Computed values

crystal  symmetry  system  method  cutoff frequency for 50% of the phonon heat transport [cm⁻¹]  cutoff frequency for 90% of the phonon heat transport [cm⁻¹]
BaMgAsF  #129  600 K  r2SCAN meta-GGA  55  232
Ba2LaPaO6  #14  300 K  r2SCAN meta-GGA  40  163
CrVS3  #11  300 K  r2SCAN meta-GGA  73  170
NbSe2Br2  #12  300 K  r2SCAN+rVV10  35  73
HfSnSe4  #12  300 K  r2SCAN+rVV10  27  83
BaSi6N8  #44  600 K  r2SCAN meta-GGA  172  438
D024 TiPd3  #194  600 K  r2SCAN meta-GGA  77  158
AgHf2TeO8  #65  300 K  r2SCAN meta-GGA  73  207
Sr2FeAlO6  #123  300 K  r2SCAN+U  98  347
TlLuTe2  #166  300 K  r2SCAN+rVV10  29  106
Ag2CuTaS4  #31  300 K  r2SCAN meta-GGA  22  94
ordered Mg0.5Zn0.5S  #33  300 K  r2SCAN meta-GGA  46  118
CoGeF6  #148  300 K  r2SCAN+U  64  156
SrBe3O4  P-62c  at 600 K  r2SCAN meta-GGA  265  623
ordered Mg0.5Zn0.5Se0.5S0.5  #156  300 K  r2SCAN meta-GGA  52  95
RbInS2  I4/mcm  at 300 K  r2SCAN+rVV10  46  127
Ag2CuInS4  #82  300 K  r2SCAN meta-GGA  29  63
Ca2HfO4  #55  300 K  r2SCAN meta-GGA  77  246
ScAs3O9  Cc  at 600 K  r2SCAN meta-GGA  39  214
Cu2CdSiTeS3  #8  300 K  r2SCAN meta-GGA  29  53
SrCu2O3  #65  300 K  r2SCAN meta-GGA  75  244
Bi2MnSnO6  #146  300 K  r2SCAN+U  40  106
ZrO2  Pnma  at 300 K  r2SCAN meta-GGA  86  250
ordered NiGe0.5Si0.5  #11  600 K  r2SCAN meta-GGA  75  175
Zr2Se  #58  300 K  r2SCAN meta-GGA  67  141
InS  C2/m  at 600 K  r2SCAN+rVV10  44  106
ordered Sr0.2Ca0.8Se  #12  600 K  r2SCAN+rVV10  66  126
CuAuSe2S2  #11  600 K  r2SCAN meta-GGA  34  72
PdPS  #60  600 K  r2SCAN+rVV10  54  126
Ba2Cu3O5  #65  300 K  r2SCAN meta-GGA  58  221
LaGaTeO6  P-31c  at 300 K  r2SCAN meta-GGA  64  189
BaInIO6  #149  300 K  r2SCAN meta-GGA  55  143